## GaP, Cd_Ga-O_P complex, charge 0, atom: P with 3 Ga at 2.32 to 2.35 Å and 1 Cd at 2.50 Å, 2.5 Å from the defect
HSE06 ΔSCF on r²SCAN geometries results
remark: such values missed their lab check, which had only other elements; one k-point can split like atoms by about 0.3 eV
change in phosphorus 2p binding energy from its perfect-crystal value: -0.40 eV

## InP, In_P, charge +4, atom: P with 5 In at 2.56 to 2.88 Å, 2.9 Å from the defect
PBEsol ΔSCF on r²SCAN geometries results
remark: such values missed their lab check, which had only other elements; one k-point can split like atoms by about 0.3 eV
change in phosphorus 2p binding energy from its perfect-crystal value: 1.07 eV